DFT results

rhombohedral BaTiO3 (R3m), Br on O's site
functional: r²SCAN
Bader charge of the Br atom (defect charge +1): -0.62 e